DFT results

TlSbP2S6 (P21) | DFT-r2SCAN (remark: signs depend on the cell's orientation) | d22 coefficient for second-harmonic generation 44.9 pm/V | d14 coefficient for second-harmonic generation -7.16 pm/V | d16 coefficient for second-harmonic generation 6.72 pm/V | d23 coefficient for second-harmonic generation -2.26 pm/V
La₄Cu₄O₄SeS₃ (P4mm, #99) | DFT-r2SCAN (remark: signs depend on the cell's orientation) | d31 coefficient for second-harmonic generation -0.53 pm/V | d33 coefficient for second-harmonic generation -0.29 pm/V
K2S2O6 (P321) | DFT-r2SCAN (remark: signs depend on the cell's orientation) | d11 coefficient for second-harmonic generation -0.07 pm/V
BeP2O6 (C2221) | DFT-r2SCAN (remark: signs depend on the cell's orientation) | d14 coefficient for second-harmonic generation 0.27 pm/V
Tl₂CuAsO₄ (P2₁, #4) | DFT-r2SCAN (remark: signs depend on the cell's orientation) | d22 coefficient for second-harmonic generation 9.31 pm/V | d16 coefficient for second-harmonic generation -2.13 pm/V | d23 coefficient for second-harmonic generation 1.73 pm/V | d14 coefficient for second-harmonic generation -0.58 pm/V
Sn₄OF₆ (P2₁2₁2₁, #19) | DFT-r2SCAN (remark: signs depend on the cell's orientation) | d14 coefficient for second-harmonic generation -0.45 pm/V
CaLaMgNbO₆ (Cm, #8) | DFT-r2SCAN (remark: signs depend on the cell's orientation) | d12 coefficient for second-harmonic generation 2.67 pm/V | d33 coefficient for second-harmonic generation -2.29 pm/V | d31 coefficient for second-harmonic generation 1.98 pm/V | d32 coefficient for second-harmonic generation 1.35 pm/V | d13 coefficient for second-harmonic generation -0.38 pm/V | d11 coefficient for second-harmonic generation -0.20 pm/V
Re₂O₅(SO₄)₂ (Pba2, #32) | DFT-r2SCAN (remark: signs depend on the cell's orientation) | d32 coefficient for second-harmonic generation 8.45 pm/V | d31 coefficient for second-harmonic generation 6.13 pm/V | d33 coefficient for second-harmonic generation -0.99 pm/V